formula	space group	case	functional	remark	result
CuAl2	I4/mcm	substitutional Ti impurity at the Al site	RPBE	not checked against measurements	formation energy relative to the most stable Ti site in the extreme Cu-rich limit, where a native defect has zero formation energy 0.00 eV; formation energy relative to the most stable Ti site in the extreme Al-rich limit, where a native defect has zero formation energy 0.00 eV; formation energy relative to the most stable Ti site, at the midpoint of the chemical potential range 0.00 eV
a free-standing (011) film of 8 cation layers cut from monoclinic (P21/c) Hf0.5Zr0.5O2	-	Hf and Zr in alternate planes, with 5 H2O taken up on each face per 38 Å² cell	r²SCAN+rVV10	not checked against measurements; some molecules are loosely bound and turn easily; sensitive to the arrangement of H; the k-mesh can miss a band edge	electron affinity from the bulk CBM, averaged over both surfaces 1.54 eV
amorphous In-Ga-Zn oxide (In:Ga:Zn = 2:1:3)	-	H atom (neighbours Ga at 1.68 Å (which has 4 O), Zn at 1.99 Å (4 O); nearest O at 2.43 and 2.49 Å) at interstitial H (charge -1; as H on metal; nearest metals Ga at 1.7 Å, Zn at 2.0 Å, Zn at 2.4 Å, Zn at 2.8 Å and Zn at 3.2 Å)	HSE06 on r²SCAN geometries	such values missed their lab check, which had only other elements; a learned potential made the glass; usually not the lowest form at this charge	²H quadrupole coupling constant C_Q 0.045 MHz; ηQ 0.27
a-InGaZnO4 cooled at a rate of 3 × 10¹² K/s	-	O atom (neighbours Ga at 1.86 Å (which has 3 O), In at 2.12 Å (6 O), In at 2.16 Å (6 O), In at 2.37 Å (6 O); 2.91 Å from the defect) at an O vacancy (charge +1; the missing O was bonded to 1 In, 1 Ga and 2 Zn; nearest metals Ga at 1.9 Å, Zn at 2.0 Å, Zn at 2.3 Å, In at 2.5 Å and Zn at 3.0 Å)	LAK on r²SCAN geometries	not checked against measurements; a learned potential made the glass; this form is never the stable one in HSE06	¹⁷O isotropic hfcc -49.0 MHz; smallest-magnitude principal value of the ¹⁷O hyperfine tensor -38.5 MHz; ¹⁷O hyperfine principal value (intermediate in magnitude) -38.8 MHz; largest-magnitude principal value of the ¹⁷O hyperfine tensor -69.8 MHz
C-for-Si substitution at the (011) twin boundary of C54-TiSi2	-	areal solute density 3.53 atoms/nm², lattice parameters ordered a < b < c	PBEsol + Landauer transport	the same calculation in r2SCAN missed its lab check on pure metals' clean boundaries	change in specific resistance relative to the clean grain boundary 0.153 fΩ m²; RA 0.931 fΩ m²; average probability of electron reflection 36.3 %; Landauer conductance per unit cross-sectional area 0.3897 ×10¹⁵ S/m²
Ru (0001), bare	-	full inhibitor layer of trichloro(propyl)silane (bound by Si(nPr)Cl3 → SiC3H7Cl* + 2 Cl*), 1.57 nm² surface unit cell, packing density 1.3 molecules/nm²	r²SCAN+rVV10	the first product reacted further	⟨d(Si–Ru)⟩ for bonds to the surface 2.35 Å; ⟨d(Cl–Ru)⟩ for bonds to the surface 2.51 Å; average Bader charge on each molecule's largest adsorbed fragment 0.27 e; change in the cell's dipole moment from the uninhibited surface (positive if its positive end points outward) 0.51 e Å
reaction Ru(CO)4(N2)(g) → Ru(CO)4(g) + N2(g)	-	-	ωB97M-V//ωB97X-D3(BJ)	not checked against measurements	0 K bond dissociation energy 0.30 eV
H_i near the SiO2/4H-SiC interface, polar (0001) and (000-1) faces	-	2.4 Å into the 4H-SiC from interface 2, the C face, (000-1), of 4H-SiC against SiO2, bonded to 1 C + 1 Si at charge +1, bonded to 1 C at charge -1	HSE06 hybrid DFT	one site in one model	net spin moment of the cell at charge +1 0.00 Bohr magnetons; distance from the H atom to its nearest bonded neighbor, C, in the +1 charge state 1.076 Å; intrinsic atomic orbital (IAO) partial charge of H in charge state +1 0.12 e
HfF4 (100) surface	-	ligand transfer F* + Hacac → acac* + HF, which hands acac to a top Hf atom (originally bonded to 6 F), 1.52 nm² surface cell	rev-vdW-DF2//r²SCAN+rVV10	r2SCAN+rVV10 missed its lab check on barriers	Ea from the adsorbed state 0.60 eV; ETS relative to the separated reactants -1.10 eV; barrier for the reverse step, starting from the adsorbed products 0.17 eV; overall activation energy with desorption included, taken as the largest climb from any state to a later one 0.79 eV
antipolar HfO2 (orthorhombic, Pbca, No. 61) with cation-site occupancies of 6.25% La and 6.25% Y and a compensating O-site vacancy fraction of 3.12%	-	stress-free, Hf28La2Y2O62 SQS supercell, one configuration	r²SCAN+rVV10	-	ECN(O) 3.3; mean O bond length 2.136 Å
wurtzite AlN with Mg on 16.7% of the cation sites and Hf on 16.7% of the cation sites	-	(0001) film at -2% biaxial strain, one quasi-random Al32Mg8Hf8N48 cell	DFT-LDA	the same calculation in r2SCAN+rVV10 missed its lab check	square of the thickness-mode electromechanical coupling factor kt 11.9 %
hydroxylated monoclinic HfO2(-111), with 2.3 terminal OH and 2.3 bridging OH per nm²	-	O atom (bonded to H and C, and to Hf of the surface; donating an H bond to O) of intact adsorbed MeOH, coverage 0.76 per nm²	PBEsol ΔSCF on r²SCAN+rVV10 geometries	its lab check passed, but had no case like this	O 1s BE (vs. E_vac of the adsorbate-free surface, one-point calibration to experiment) 538.00 eV; O 1s binding energy shift relative to the substrate peak 2.65 eV